Calculated properties

With BEEF-vdW, we obtain for C15 HfZn2 in Fd-3m a m_spin(Hf) of 0.42 Bohr magnetons.